First-principles data

amorphous-phase InGaZnO4, In atom (bonded to 5 O at 2.07 to 2.34 Å), defect-free, quenched sample 8; HSE06 on r2SCAN geometries (remark: such values missed their lab check, which had only other elements; a learned potential made the glass); indium-115 quadrupolar coupling C_Q 266 MHz